SrZn₃S₄ (P4/mmm, #123) by HSE => theoretical band gap 0.68 eV
Be₂Zn₃S₂Se₃ (R3m, #160) by HSE => theoretical band gap 3.20 eV